Simulation summary

crystal  system  theory  remark  quadrupole coupling eQVzz/h of ⁹¹Zr [MHz]
monoclinic zirconium(IV) oxide  V_O–Ge_Zr pair, charge -1, spin 1/2, on the O site with 3 Zr at a mean 2.09 Å, about C1 symmetry, nucleus: Zr with 6 O at 2.04 to 2.28 Å, 2.89 Å from the atom with the most spin  PBEsol on HSE06 geometries  the sign means little, as η is near 1  39.5